Crystal  System  Method  Remark  Forward energy barrier measured from the nearest reactant-side minimum along the reaction path [eV]  Reverse activation energy relative to the adjacent product-side local minimum [eV]
dissociation of adsorbed SiHOC(CH3)(CHC(CH3)(O)) into acac* and SiH* on Ru(10-11)  acac: acetylacetonate  non-spin-polarized r2SCAN+rVV10//rev-vdW-DF2 in VASP  the same calculation in rev-vdW-DF2 missed its lab check; these minima needn't be the lowest  0.078  0.265
CHC* dissociation to C2* + H* at the (111) surface of copper  -  non-spin-polarized r2SCAN+rVV10//rev-vdW-DF2 in VASP  the same calculation in rev-vdW-DF2 missed its lab check; these minima needn't be the lowest  1.386  0.843
step in which adsorbed CH2CH(O)CHCH and adsorbed O react to give adsorbed CH2CH(O)CHC and adsorbed OH on Ir(111)  -  non-spin-polarized r2SCAN+rVV10//rev-vdW-DF2  the same calculation in rev-vdW-DF2 missed its lab check; these minima needn't be the lowest  1.165  1.011
the reaction SiH2OCH(CH3)2* → CH3CH(CH3)O* + SiH2* on C54-TiSi2(131)  -  non-spin-polarized r2SCAN+rVV10//rev-vdW-DF2  the same calculation in rev-vdW-DF2 missed its lab check; these minima needn't be the lowest  0.266  0.400
elementary step SiClF* → SiF* + Cl* on the IrSi(011) surface  -  non-spin-polarized r2SCAN+rVV10//rev-vdW-DF2  the same calculation in rev-vdW-DF2 missed its lab check; these minima needn't be the lowest  0.448  0.463
elementary step AlHI* → AlI* + H* on the CoAl(110) surface  -  non-spin-polarized r2SCAN+rVV10//rev-vdW-DF2  the same calculation in rev-vdW-DF2 missed its lab check; these minima needn't be the lowest  0.022  0.156
reaction CHNH2* → CHNH* + H* on β-Mo2N(001)  -  non-spin-polarized r2SCAN+rVV10//rev-vdW-DF2  the same calculation in rev-vdW-DF2 missed its lab check; these minima needn't be the lowest  0.806  1.337
SiH2OH* dissociation to SiHOH* + H* at the (110) surface of molybdenum  -  non-spin-polarized r2SCAN+rVV10//rev-vdW-DF2  the same calculation in rev-vdW-DF2 missed its lab check; these minima needn't be the lowest  0.087  0.371
CH2C* dissociation to CHC* + H* at the (110) surface of tungsten  -  non-spin-polarized r2SCAN+rVV10//rev-vdW-DF2  the same calculation in rev-vdW-DF2 missed its lab check; these minima needn't be the lowest  0.111  1.366
elementary step Al(CH3)2ClF* → Al(CH3)2F* + Cl* on the Al3Ta(110) surface  -  non-spin-polarized r2SCAN+rVV10//rev-vdW-DF2 in VASP  the same calculation in rev-vdW-DF2 missed its lab check; these minima needn't be the lowest  0.727  0.108
NH* + O* → OH* + N* on Rh(111)  -  non-spin-polarized r2SCAN+rVV10//rev-vdW-DF2  the same calculation in rev-vdW-DF2 missed its lab check; these minima needn't be the lowest  1.465  1.036
elementary step SiH2* → SiH* + H* on the CoSi2(111) surface  -  non-spin-polarized r2SCAN+rVV10//rev-vdW-DF2 in VASP  the same calculation in rev-vdW-DF2 missed its lab check; these minima needn't be the lowest  0.913  0.188
elementary step AlHCl* → AlCl* + H* on the NiAl(110) surface  -  non-spin-polarized r2SCAN+rVV10//rev-vdW-DF2 in VASP  the same calculation in rev-vdW-DF2 missed its lab check; these minima needn't be the lowest  0.056  0.176
reaction NH3* + O* → NH2* + OH* on RuAl(100)  -  non-spin-polarized r2SCAN+rVV10//rev-vdW-DF2 in VASP  the same calculation in rev-vdW-DF2 missed its lab check; these minima needn't be the lowest  0.187  0.097
reaction NH* → H* + N* on tetragonal MoSi2(112)  -  non-spin-polarized r2SCAN+rVV10//rev-vdW-DF2 in VASP  the same calculation in rev-vdW-DF2 missed its lab check; these minima needn't be the lowest  1.372  0.665
elementary step SiClCH3* → SiCH3* + Cl* on the NiSi(111) surface  -  non-spin-polarized r2SCAN+rVV10//rev-vdW-DF2  the same calculation in rev-vdW-DF2 missed its lab check; these minima needn't be the lowest  -0.002  0.983